Calculated properties

* W2C (P-31m), +2% biaxial strain in the (11-20) plane: r2SCAN density of states within about 0.2 eV of the Fermi energy 0.571 states/eV per atom, total energy per atom referenced to zero strain 18.41 meV per atom, mean in-plane stress σ_∥ (positive = tensile) 11.41 GPa
* K2CoTe2 (potassium cobalt telluride) (Ibam), spins ferromagnetic: PBEsol enthalpy of formation -0.5 eV per atom
* A15 Cr3Rh (Pm-3n), +3% shear strain between [110] and [001]: r2SCAN density of states within about 0.2 eV of the Fermi energy 1.493 states/eV per atom, total energy per atom referenced to zero strain 2.736 meV per atom, shear stress σ_s 2.354 GPa
* Pb2Ge3Se5 (R-3m): AK13 (remark: doubtful) electron band mass 0.18 m0